Calculated properties

AgLaSeTe in R-3m, #166, (11-20)-oriented surface, 9.5 Å slab
functional: DFT (PBEsol)
computed bandgap energy: 1.62 eV

V2Pd5 in C2/c
functional: HISS
N(E) within ~0.4 eV of E$_{F}$: 0.274 states/eV per atom
spin polarization ratio near the Fermi energy: 14.95 %
largest atomic spin magnetic moment: 2.448 μB

Sc$_{6}$Te$_{2}$Zn in P-62m, #189, (10-10)-oriented surface, 20.0 Å slab
functional: DFT (PBEsol)
N(E) within ~0.2 eV of E$_{F}$: 1.227 states/eV per atom

Ca$_{2}$O$_{4}$V in Pbam, #55, (010)-oriented surface, 13.7 Å slab
functional: HSEsol
magnetic moment per atom: 0.14 μ_B/atom

BaIrS$_{6}$Sr$_{3}$ in R-3c, #167
functional: r2SCAN meta-GGA
mean atomic volume: 24.8 Å³ per atom

V3Te2 in I4/mmm, neutral V vacancy (9-fold site), 25-atom cell
functional: r2SCAN+D3(BJ)
mean outward displacement of first-shell atoms from the defect site: -0.026 Å
maximum host-atom displacement: 0.064 Å

Ba$_{2}$CuO$_{8}$Pd$_{5}$ in P-4m2, #115
functional: r2SCAN meta-GGA
calculated density: 7.848 g/cm³
mean distance to the closest neighbouring atom: 2.158 Å
unit-cell parameter a: 5.961 Å
cell parameter along the c axis: 5.944 Å
Cu–neighbour distance averaged over the 4 closest atoms: 2.092 Å
Pd–neighbour distance averaged over the 4 closest atoms: 2.108 Å

potassium calcium bromide in R-3, #148, neutral V$_\text{Ca}$, 30-atom host supercell
functional: r2SCAN meta-GGA
cell spin magnetic moment: 1.999 μB
largest atomic spin magnetic moment: 0.246 μB

GaNiPt$_{4}$ in Cmmm, #65, (010)-oriented surface, 11.1 Å slab
functional: LDA (VWN)
magnetic moment per atom: 0.14 μ_B/atom

VGeO4 in I41md
functional: TM
remark: doubtful
electron effective mass m*: 2.71 m_e

PtCu6 in R-3m, neutral Pt-on-Cu antisite (site 2 of 3), 28-atom cell, Cu-rich
functional: PET-OMat-S (machine-learned potential)
ΔE$_{f}$: 0.26 eV

ordered CsRb0.5KLi0.5Bi in R3m, no. 160
functional: MACE-MPA-0 (machine-learned potential)
transverse sound velocity v$_{t}$ of the polycrystalline aggregate: 1.160 km s⁻¹
Debye temperature derived from elastic moduli: 109.5 K